First-principles data

Task: estimate the optB88-vdW result for ordered HfSe1.75Te0.25 [P3m1, #156].
Answer: density of states within about 0.4 eV of the Fermi level 0.184 states/eV per atom

Q: What does TASK give for Ge substituting for As in InB2P2As [P3m1, #156] (1 in 4)?
A: The density of states within about 0.4 eV of the Fermi level is 0.077 states/eV per atom.

Q: What does DFT-r2SCAN give for Al substituting for Zn in BaZnGe3 [I4mm, #107] (1 in 5)?
A: The density of states within about 0.4 eV of the Fermi level is 0.293 states/eV per atom.

Q: What does DFT-HSE06 give for vanadium substituting for Mo in TiMo2AlC2 [P63/mmc, #194] (25% V)?
A: The density of states within about 0.4 eV of the Fermi level is 0.334 states/eV per atom.